Q: What does r2SCAN with semicore states give for an O atom (bonded to 3 Ga at 1.84 to 1.91 Å) in amorphous ternary oxide containing indium and gallium in a mole ratio of 1 to 2 (defect-free, quenched sample 8) (remark: such values missed their lab check; a learned potential made the glass)?
A: The nuclear quadrupole coupling constant C_Q of ¹⁷O is 5.85 MHz.

Q: What does RPBE + transition-state theory with r2SCAN vibrations give for a V_W center in tungsten disilicide (I4/mmm, no. 139) (remark: the same calculation in r2SCAN missed its lab check on diffusion in compounds)?
A: The log10 D_defect (cm²/s) at 300 °C, in-plane (⊥ c) is -49.3.

Q: What does harmonic transition-state theory on optB88-vdW//rev-vdW-DF2 give for the reaction ScCp2Cl* → ScCpCl* + (Cp)* on Al/Sc-terminated Al3Sc(111) precovered with 10.3 Sc per nm² (2.03 nm² cell) (remark: the same calculation in rev-vdW-DF2 missed its lab check on clean surfaces' barriers; the program warned about an electronic state; DFT didn't follow the whole path; may be too fast, as any rise to the separated fragments isn't counted)?
A: The log10 of the reaction probability per gas-surface collision at 300 °C is 0.0.

Task: estimate the ωB97X-D3(BJ) result for the gas-phase ligand-exchange reaction ZrCl4 + Ga(CH3)3 → Zr(CH3)Cl3 + Ga(CH3)2Cl.
Answer: entropy change of the reaction at 298 K and 1 bar 18.9 J/(mol K) and zero-point vibrational energy contribution to the heat of reaction -1.7 kJ/mol

Task: estimate the result of a mean-field microkinetic model on RPBE//rev-vdW-DF2 (worse than guessing on published processes) for thermal ALD of Ru on Ru(10-11) from Ru(EtCp)(dmpd), then N2H4 (doses: 10 Pa for 2 s then 100 Pa for 10 s, with 5 s purges, dmpd: 2,4-dimethylpentadienyl) (remark: this model missed its lab check; the model has no sink for the precursor's carbon, so any that stays limits growth; no growth of Ru; that may be false, as this functional puts deposition too far uphill).
Answer: net areal density of Ru atoms added per cycle at 100 °C 0.00 atoms/nm², net areal density of Ru atoms added per cycle at 200 °C 0.00 atoms/nm², net areal density of Ru atoms added per cycle at 300 °C 0.00 atoms/nm² and net areal density of Ru atoms added per cycle at 400 °C 0.00 atoms/nm²

Task: estimate the DFT-r2SCAN result for La diffusion by exchange with a vacancy in vanadium mononitride (P-6m2, no. 187) (on V's site, paired with a vacancy of V) (remark: a structure wasn't relaxed in its final electronic state).
Answer: q_Bader(La) at the transition state 1.51 e, magnetic moment of La at the transition state 0.01 μB, relaxation volume ΔV_rel at the transition state 17.4 Å3, nearest lanthanum-nitrogen distance at the transition state 2.21 Å and nearest lanthanum-vanadium distance at the transition state 2.73 Å

Q: What does DFT-HSE06 give for the Ti_Hf–F_O pair in monoclinic hafnia (charge -1, spin 1, on the O site with 3 Hf at a mean 2.08 Å, about C1 symmetry, nucleus: Hf with 7 O at 2.07 to 2.27 Å, 3.31 Å from the atom with the most spin) (remark: hardly checked against measurements for such a metal; the isotropic part lacks core polarization)?
A: The smallest-magnitude principal value of the ¹⁷⁷Hf hyperfine tensor is 2.80 MHz, the ¹⁷⁷Hf principal hyperfine coupling constant (middle by magnitude) is 2.93 MHz and the ¹⁷⁷Hf principal hyperfine coupling constant (largest in magnitude) is 3.00 MHz.

Q: What does r2SCAN on r2SCAN+rVV10 geometries give for a Cl atom (in Cl5Si2; bonded to Si; Cl-Si 2.10 Å) of reacted Si2Cl6 (split into Cl5Si2 (on Ge) and Cl (on Si)) on clean p(2×2)-reconstructed Si0.5Ge0.5(100) surface with asymmetric dimers (coverage 0.82 per nm²) (remark: one random arrangement of the alloy; other products may be lower)?
A: The Bader charge on Cl in the ground state is -0.72 e, the Cl Bader charge (core-hole state, incl. hole charge) is -0.05 e and the adsorbate Bader electron gain in the core-hole state (overstates charge transfer) is 0.22.

Task: estimate the r2SCAN+rVV10 result for a lone H2O molecule on free-standing monolayer h-BN with a 13-atom three-ring hole centred on one B, each of its 9 rim atoms carrying one H (in its physisorption well).
Answer: center-of-mass distance from the midplane of the sheet 1.01 Å, in-plane separation between the molecular center of mass (COM) and the center of the defect 0.65 Å, angle between the line from the molecule's O to the mean of its H and the normal that points away from the sheet 15 degrees, Bader charge q of the molecule 0.00 e, d_min(O_mol–H_sheet) 2.49 Å and smallest molecule–sheet H···H distance 2.35 Å

Q: What does RPBE give for a single Au adatom at a B step (with a triangular microfacet) of Co(0001) (remark: the same calculation in r2SCAN+rVV10 missed its lab check on barriers; a lower route may have been missed)?
A: The step-down diffusion barrier via atomic exchange, relative to the upper-edge site is 0.490 eV.

Task: estimate the DFT-r2SCAN result for an extra Bi atom in amorphous MoN (relaxed from the largest voids, mean over sites) (remark: this method missed its lab check; a learned potential made the glass; the glass settled further at some sites; single hops understate the barrier to diffusion).
Answer: minimum migration energy for one hop 2.18 eV and E_sol at the saddle point of the easiest hop, referenced to bulk Bi 4.37 eV

Task: estimate the harmonic transition-state theory on RPBE//rev-vdW-DF2 result for the reaction cyclo[CCHCHCHCHCHCHCH]* → CHCHCHCHCHCCHCH* on Al/Cu-terminated η2-CuAl(001) (axes b < c < a).
Answer: log10(k1/s⁻¹), forward step, T = 200 °C -0.5, log10(k1/s⁻¹), forward step, T = 300 °C 1.8, log10(k1/s⁻¹), forward step, T = 400 °C 3.4 and log10 kr (s⁻¹) for the reverse reaction at 300 °C 3.6

Q: What does PBEsol on HSE06 geometries give for an Ir_i center in alpha-aluminum oxide (R-3c, no. 167) (charge +2, spin 1/2, about Ci symmetry, nucleus: Al with 6 O at 1.82 to 2.08 Å, 2.87 Å from the atom with the most spin, mean of 2 alike)?
A: The ²⁷Al CQ is -2.31 MHz and the N↑ − N↓ in the atom's Voronoi cell is -0.001 electrons.

Task: estimate the optB88-vdW//rev-vdW-DF2 result for the reaction Ni(tmeda)Cl2* → Ni(CH3N(CH3)CH2CHN(CH3)CH3)Cl2* + H* on Al-terminated NiAl(100) (tmeda: tetramethylethylenediamine) (remark: this method puts whole depositions too far uphill).
Answer: reaction energy for separately adsorbed reactants and products -0.40 eV

Task: estimate the harmonic transition-state theory on RPBE//rev-vdW-DF2 result for the step Mo((CH3)3CN)2(N(CH3)2)2* ⟶ Mo((CH3)3CN)2(CH3NCH2)(N(CH3)2)* + H* over Mo(321) bearing 5.4 × 10¹⁴ CO cm⁻² (1.67 nm² cell) (remark: the barrier may be far too high, as the path may not begin at the reactant's lowest pose; may be too fast, as any rise to the separated fragments isn't counted).
Answer: log10 of the reactive sticking coefficient at 300 °C, neglecting site blocking by the layer -35.6

Task: estimate the DFT-r2SCAN result for the Si_Ge–Hf_Ge pair in α-quartz germania (charge 0).
Answer: q_Bader(O) for one atom 3.2 Å from the defect center -1.26 e, q_Bader(Ge) for one atom 3.5 Å from the defect center 2.53 e, mean Bader charge on 2 Ge atoms at 3.8 Å from the defect centre 2.52 e, q_Bader(Ge) for one atom 4.1 Å from the defect center 2.51 e, q_Bader(Ge) for one atom 4.3 Å from the defect center 2.52 e and q_Bader(Ge) for one atom 4.6 Å from the defect center 2.54 e

Task: estimate the harmonic transition-state theory on rev-vdW-DF2 result for the reaction SiH3OCH(CH3)2* → SiH2OCH(CH3)2* + H* on Si/Ti-terminated Ti5Si3(0001) (remark: this method missed its lab check on barriers; the saddle has no imaginary mode on a rigid slab; the program warned about an electronic state; the barrier may be too low, as DFT didn't follow the whole path; it probably has a faster way to split; the saddle is mainly another motion than the bond's breaking).
Answer: log10 of the reaction probability per gas-surface collision at 300 °C 0.0

Task: estimate the TASK on r2SCAN geometries result for ZnTe (F-43m) with Cl on 1.56% of the Te sites (2.8×10²⁰ cm⁻³) (periodic array of neutral dopants, at the undoped r2SCAN+rVV10 lattice, no spin-orbit coupling) (remark: not checked against measurements; the Fermi level is uncertain; the sampled k-points may miss some valleys).
Answer: height of the Fermi level above the conduction band bottom 0.587 eV

Task: estimate the G0W0@ωB97X-D3(BJ)//ωB97X-D3(BJ) result for gaseous ZnEt2(PMe3) (name: diethyl(trimethylphosphine)zinc) (remark: not checked against measurements).
Answer: IE of occupied level 20, numbered from the top with degenerate levels merged 19.1 eV, IE of occupied level 21, numbered from the top with degenerate levels merged 23.0 eV and IE of occupied level 22, numbered from the top with degenerate levels merged 24.7 eV

Task: estimate the r2SCAN ΔSCF result for an In atom (neighbours O at 2.04, 2.16, 2.39 and 2.51 Å; H at 1.73 Å; nearest metal In at 3.19 Å; 1.73 Å from the defect) at an O vacancy holding one H (charge -1; as H on metal; the missing O was bonded to 2 In and 1 Ga; nearest metals In at 2.0 Å, Ga at 2.2 Å, In at 2.3 Å, In at 3.4 Å and Ga at 3.6 Å) in amorphous In-Ga-Zn oxide (In:Ga:Zn = 3:1:1) (remark: not checked against measurements; a learned potential made the glass; metals trap two of the electrons, and in HSE06 such forms are almost never as stable as charge +1; without the cell's charged background, about 0.2 eV higher per unit of positive charge).
Answer: In 3d XPS binding energy shift vs. the mean over In atoms in the defect-free film 0.26 eV

Task: estimate the RPBE//r2SCAN+rVV10 result for the reaction H* + H* → H2(g) (recombinative desorption) at two bonded surface atoms (In-H and N-H) on otherwise clean InN(10-10) surface (1.61 nm² cell) (remark: not checked against measurements).
Answer: overall reaction energy, products separated 1.62 eV, ΔE_rxn (adsorbed products, before desorption) 1.66 eV and desorption energy of the volatile product -0.04 eV

Task: estimate the r2SCAN molecular dynamics result for a lattice Mo atom given an initial recoil energy in molybdenum disulphide (2H polytype, bonded to 6 S, 150-atom cell at 0 K, at r2SCAN+rVV10's lattice, kicked about 3° off [10-10], 65° from pointing at a bonded neighbour, on a line that passes 1.4 Å from the Mo atom 2.8 Å ahead).
Answer: max. KE of any other atom (E_PKA = 29.7 eV) 5.9 eV, max. KE of any other atom (E_PKA = 35.7 eV) 6.8 eV, max. KE of any other atom (E_PKA = 42.8 eV) 7.1 eV, max. KE of any other atom (E_PKA = 46.9 eV) 7.3 eV and max. KE of any other atom (E_PKA = 51.4 eV) 7.6 eV

Task: estimate the ωB97M-V/C-PCM//B3LYP-D4 result for the transformation of Hf(OH)3(NHHf(OH)3) into Hf(OH)3(NH2) and Hf(OH)4 by reaction with H2O under aqueous conditions (undissociated molecules at 1 mol/L in pure water, no explicit solvent) (remark: checked against only a few measurements).
Answer: Gibbs free energy of reaction at 25 °C -67.6 kJ/mol

Q: What does HSE06 on r2SCAN geometries give for an In atom (bonded to 5 O; 3.70 Å from the defect) at interstitial H (charge -1; as a hydroxyl; nearest metals Ga at 2.5 Å, In at 2.6 Å, In at 2.7 Å, Ga at 2.8 Å and In at 3.5 Å) in amorphous ternary oxide containing indium and gallium in a mole ratio of 2 to 1 (remark: such values missed their lab check, which had only other elements; a learned potential made the glass; it may ionize in a larger cell; metals trap two of the electrons, and in HSE06 such forms are almost never as stable as charge +1)?
A: The ¹¹⁵In NMR quadrupolar coupling parameter C_Q is -384 MHz.

Q: What does PBEsol on HSE06 geometries give for Ga on Mg's site next to N on O's site in MgO (Fm-3m) (charge +1, spin 1/2, about C2v symmetry, nucleus: Mg with 5 O at 2.08 to 2.11 Å and 1 N at 2.22 Å, 2.22 Å from the atom with the most spin)?
A: The CQ(²⁵Mg) is 0.38 MHz and the N↑ − N↓ in the atom's Voronoi cell is -0.003 electrons.

Task: estimate the optB86b-vdW on r2SCAN geometries result for Y diffusion by exchange with a vacancy in titanium monocarbide (Fm-3m, no. 225) (on Ti's site, paired with a vacancy of Ti) (remark: not checked against measurements).
Answer: Eb(solute–vacancy), with Eb > 0 for attraction 1.03 eV

Q: What does DFT-r2SCAN give for Pt_i migration in anatase titania (I4_1/amd, no. 141) (path: the lowest for long-range travel, charge +2) (remark: not checked against measurements)?
A: The diffusion barrier at -1.5% volume change under isotropic (hydrostatic) strain is 1.778 eV, the diffusion barrier at +1.5% volume change under isotropic (hydrostatic) strain is 1.626 eV, the Em at -2% biaxial (001) in-plane strain is 1.666 eV, the Em at +2% biaxial (001) in-plane strain is 1.656 eV, the Em under [100] uniaxial stress at -1% strain (most favourable orientation) is 1.630 eV and the Em under [100] uniaxial stress at +1% strain (most favourable orientation) is 1.632 eV.

Task: estimate the LAK with a full core hole on r2SCAN geometries result for an O atom (neighbours Ga at 1.82 Å (which has 4 O), Ga at 1.84 Å (4 O), Ga at 2.11 Å (5 O)) in amorphous multicomponent oxide with In, Ga and Zn cations in a mole ratio of 1:4:1 (defect-free, quenched sample 2, 1 eV broadening, energy scale calibrated to ZnO's measured peak) (remark: such values missed their lab check; a learned potential made the glass).
Answer: O K-edge absorption onset at a cross section of 0.25 Mb 532.30 eV, O K-edge absorption centroid position in the 528–548 eV window 538.55 eV, position of the 1st of 2 absorption peaks at the O K edge 534.2 eV and energy of the 2nd of 2 peaks in the O K-edge XANES 538.1 eV

Q: What does ωB97M-V/SMD//B3LYP-D4 give for TS2 of aqueous Si-N scission by OH⁻ (silicon nitride modeled as the cluster Si(NH2)3-NH2) (1 further explicit water, etchant at 1 mol/L, associative path; at this point: H transfer)?
A: The Wiberg bond index of the Si–N bond to the leaving group is 0.73, the q_IAO(central Si) is 1.70 e and the IAO charge q(N) of the leaving atom is -1.06 e.

Q: What does DD-r2SCAN give for a Zr_i center in baddeleyite (zirconium dioxide) (net spin 0 μB at charge +2 and 1 μB at charge +1)?
A: The ε(+2/+1) − Ev is 4.38 eV and the Ec − ε(+2/+1) is 1.63 eV.

Q: What does DD-RSH-CAM give for an Ag_Mo center in 2H-molybdenum diselenide (P6_3/mmc, no. 194)?
A: The nearest-neighbour distance dNN of Ag (neighbour: Se), charge +1 is 2.61 Å, the displacement of Ag from the lattice site in charge state +1 is 0.29 Å, the nearest-neighbour distance dNN of Ag (neighbour: Se), charge 0 is 2.50 Å, the displacement of Ag from the lattice site in charge state 0 is 0.37 Å, the nearest-neighbour distance dNN of Ag (neighbour: Se), charge -1 is 2.57 Å and the displacement of Ag from the lattice site in charge state -1 is 0.31 Å.

Q: What does ωB97M-V/SMD//B3LYP-D4 give for the reaction of H3O⁺(aq) with the SiCN model cluster SiF3-NHSi(CH3)3 that hydrolyzes the Si–N bond (3 further explicit waters, etchant at 1 mol/L, associative path) (remark: this method missed its lab check; probably too high, as the hydronium must stay beside the bond; ωB97M-V's Si-N barriers are far below those from measured etch rates)?
A: The Gibbs free energy barrier at 25 °C (largest rise from the reactants or any preceding minimum, including off-path minima) is 54.8 kJ/mol and the log10 of the Eyring rate constant per bond (s⁻¹) at 25 °C and 1 M etchant is 3.2.